Computed values

DFT-PBE run on ZrMoN2 (P-6m2), O substituting for N, 1 in 18 finished: lattice constant a = 3.049 Å, lattice constant c = 5.541 Å, mean distance from the doped site to its 7 nearest neighbours = 2.423 Å, change in volume per atom = 1.200 %
DFT-r2SCAN run on Pt3PdGeSi3 (Pm) finished: lattice constant a = 5.651 Å, lattice constant b = 3.599 Å, lattice constant c = 6.046 Å
DFT-r2SCAN run on WGeSi (C2/m), Sb substituting for Ge, 1 in 12 finished: lattice constant a = 8.666 Å, lattice constant b = 3.279 Å, lattice constant c = 6.593 Å, mean distance from the doped site to its 10 nearest neighbours = 2.753 Å, change in volume per atom = 1.468 %
DFT-r2SCAN run on K4CdAs2 (R-3m), Ca substituting for K (10-fold site), 1 in 16 finished: lattice constant a = 5.754 Å, lattice constant c = 27.40 Å, mean distance from the doped site to its 10 nearest neighbours = 3.647 Å, change in volume per atom = -2.766 %